Formula & Symmetry & Case & Theory & Remark & Vertical photoionisation energy for hole release from charge state +4 [eV] \\
\hline
monoclinic ZrO2 & P21/c & N_O defect, on the O site with 3 Zr neighbours at a mean 2.09 Å, net spin 1 μB at charge +4 and 0 μB at charge +3, in a metastable form at charge +3 & r2SCAN & it has rearranged away from the named sites; one charge is never the lowest (negative U); the host also self-traps holes; such energies were too low in their lab check & 2.66 \\